First-principles data

rev-vdW-DF2 gives BiN2F5 [No. 71] (+3% (100) biaxial strain, out-of-plane dimension fixed) a strain energy per atom of -0.777 meV atom⁻¹ and a mean in-plane stress (negative in compression) of 0.410 GPa.
MACE-MPA-0+D3(BJ) (machine-learned potential) predicts that ordered Sn0.5Si0.5O2 [No. 150] has a formation energy from the elements of -2.20 eV per atom.